Computed values

We ran DFT (LDA) on a freestanding sheet of AlInS3 in C2/m, #12 (2 layers) and found that its electron affinity is 5.30 eV.
When the (11-20) surface of Sc2InSe in R-3m (3.6 Å film) is calculated with DFT-HSE06, the calculated band gap is 0.00 eV.
We ran RS-DDH on WMo3Se4Te4 in Pmm2 and found that its calculated widest gap near the Fermi level is 1.121 eV and its calculated gap between filled and empty levels is 1.121 eV.
We ran r2SCAN+rVV10 on a vanadium-for-cadmium substitution (next to 4 Te) in Cd2Mg2SeTe3 in R3m, #160 (1 in 8) (remark: doubtful: the run may have ended in a false, metastable or unconverged electronic or spin state) and found that its calculated widest gap near the Fermi level is 0.750 eV and its calculated gap between filled and empty levels is 0.000 eV.
When PdRh2Se4 in Fd-3m is calculated with SevenNet-l3i5 (machine-learned potential), the formation energy is -0.40 eV per atom.
When a silicon-for-aluminum substitution (site 1 of 2) in Al2Cu2Pd2ZrHf in P-4m2, #115 (1 in 8) is calculated with DFT-r2SCAN, the lattice constant a is 4.450 Å, the lattice constant c is 6.299 Å, the mean distance from the doped site to its 8 nearest neighbours is 2.707 Å and the change in volume per atom is -0.480 %.
We ran DFT-HSE06 on Bi2Au2AgK2Fr in C2/m, #12 and found that its volume is 34.9 Å³ per atom.
When a neutral Ga-on-Ir antisite in Fe2Ir4GaAl in P4/mmm (32-atom cell) is calculated with DFT-PBEsol, the density of states within about 0.4 eV of the Fermi level is 0.823 states/eV per atom, the spin polarisation near the Fermi level is -59.14 %, the net spin moment of the cell is 31.57 μB and the largest spin moment on one atom is 3.080 μB.
When PtBa2Si in R3m, #160 is calculated with DFT-PBEsol, the formation energy is -0.70 eV per atom.
When the (010) surface of RuMo2V3 in Cmmm, #65 (12.8 Å film) is calculated with DFT-HSE06, the calculated band gap is 0.00 eV.
When the (100) surface of VTlCs2Se4 in I-42m, #121 (12.7 Å film) is calculated with r2SCAN+D3(BJ), the surface energy is 0.26 J/m².
We ran EV93 on the (010) surface of Cu5Sb in C2/m (5.6 Å film) and found that its density of states within about 0.2 eV of the Fermi level is 0.322 states/eV per atom.
We ran DFT-r2SCAN on a zinc-for-boron substitution in Tl3BO3 in P6_3/m, #176 (1 in 4) and found that its lattice constant a is 9.465 Å, its lattice constant c is 3.731 Å, its mean distance from the doped site to its 3 nearest neighbours is 1.876 Å and its change in volume per atom is 3.129 %.
We ran DFT-r2SCAN on the (010) surface of Sc4CP2 in Pbam, #55 (15.5 Å film) and found that its work function is 2.76 eV.
When the (10-10) surface of InPd4Sc2Y in R-3m, #166 (4.0 Å film) is calculated with DFT-r2SCAN, the surface energy is 1.34 J/m².
We ran HISS on CdZr in P4/nmm, #129 and found that its calculated band gap is 0.00 eV.
When CdZnSe4 in P2_1/c, #14 is calculated with DFT-PBEsol (remark: doubtful), the mean electronic relative permittivity is 13.30 and the long-wavelength refractive index (mean over directions) is 3.648.
When the (10-10) surface of Zr6CO2 in P-31m, #162 (19.5 Å film) is calculated with DFT-r2SCAN, the mean distance to the nearest neighbour is 2.256 Å, the distance between the film's outermost nuclei is 17.79 Å and the shortest distance between two atoms is 2.138 Å.
When Bi4Pb8IBr3 in R-3m, #166 is calculated with DFT-r2SCAN, the formation energy is -0.41 eV per atom.
When CaIrSn in P-62m is calculated with DFT-r2SCAN, the density of states within about 0.2 eV of the Fermi level is 0.452 states/eV per atom.
When Pt6RhCo2Sc3 in C2/m, #12 is calculated with DFT-PBEsol, the formation energy is -0.81 eV per atom.
We ran DFT-PBEsol on LaHfNbN3 in P21/m and found that its density of states within about 0.4 eV of the Fermi level is 0.334 states/eV per atom, its shear modulus (Hill average) is 124.2 GPa, its Young's modulus (Hill average) is 315.2 GPa, its Poisson's ratio (Hill average) is 0.269, its longitudinal speed of sound in a polycrystal is 6.373 km/s and its transverse speed of sound in a polycrystal is 3.585 km/s.
We ran HISS on Pd4In3Al in R3 and found that its density of states within about 0.4 eV of the Fermi level is 0.224 states/eV per atom.
We ran DFT-r2SCAN on AlZn4Au3Y2 in C222, #21 and found that its density of states within about 0.4 eV of the Fermi level is 0.440 states/eV per atom.